## bond scission of adsorbed CF2C(O)CHC(CF3)O that gives CF3C(O)CHC(CF)O* and F* on ruthenium (0001)
r2SCAN+rVV10//rev-vdW-DF2 results
remark: not checked against measurements
reaction energy E_rxn, non-interacting separate adsorbates: -0.55 eV